Calculated properties

Compound; Space group; Case; Theory; Mean distance to the nearest neighbour [Å]; Height between the outermost atoms [Å]; Mean spacing of the layers [Å]
SSeW; Cm; isolated sheet, 3L; PBE+D3(BJ); 2.448; 15.95; 6.274